Simulation summary

At the r2SCAN molecular dynamics level, the recoil ejection of Br from the surface of reconstructed m-HfO$_2$(001) (initially bare) with 0.9 per nm² of O→2 Br substitutions (individual trajectory of bromine recoiling perpendicularly outward from 0.69 Å below the slab's highest atom, initial kinetic energy 6.328 eV, 3 Br–Hf bonds to the surface, 0 K, 1.06 nm² cell) shows a mag. moment on the Br (atomic spheres, 14.59 fs) of 0.00 Bohr magnetons, a mag. moment on the Br (atomic spheres, 27.07 fs) of 0.00 Bohr magnetons, a mag. moment on the Br (atomic spheres, 43.81 fs) of 0.00 Bohr magnetons, a mag. moment on the Br (atomic spheres, 61.81 fs) of 0.00 Bohr magnetons, a mag. moment on the Br (atomic spheres, 82.81 fs) of 0.00 Bohr magnetons and a mag. moment on the Br (atomic spheres, 106.81 fs) of 0.00 Bohr magnetons.
According to r2SCAN molecular dynamics, the recoil ejection of Br from the surface of pristine Cu(110) after an uptake of 11.2 Br atoms nm⁻² (outward normal impulse on an outermost bromine atom bound to the surface via 2 copper neighbors, recoil energy 4.446 eV, one trajectory in a 0.72 nm² simulation cell at 0 K) has a mag. moment on the Br (atomic spheres, 16.46 fs) of 0.00 Bohr magnetons, a mag. moment on the Br (atomic spheres, 35.04 fs) of 0.00 Bohr magnetons, a mag. moment on the Br (atomic spheres, 56.96 fs) of 0.00 Bohr magnetons, a mag. moment on the Br (atomic spheres, 78.82 fs) of 0.00 Bohr magnetons, a mag. moment on the Br (atomic spheres, 110.67 fs) of 0.30 Bohr magnetons and a mag. moment on the Br (atomic spheres, 152.52 fs) of 0.40 Bohr magnetons.